{"formula": "tetragonal RbAg2AsO4", "sg": "I-42m, No. 121", "xc": "DFT (r2SCAN)", "volume [Å3/atom]": 15.9}
{"formula": "orthorhombic Mg3HfPt4", "sg": "Pmma, No. 51", "xc": "DFT (r2SCAN)", "compression modulus [GPa]": 153}
{"formula": "Pb2Ga2S5", "sg": "Pbca", "xc": "r²SCAN+rVV10", "ΔHf [eV atom⁻¹]": -0.79}
{"formula": "Ni3Be2Si", "sg": "P-3m1", "case": "(10-10) surface, no spin", "xc": "r²SCAN+rVV10", "WF [eV]": 4.66}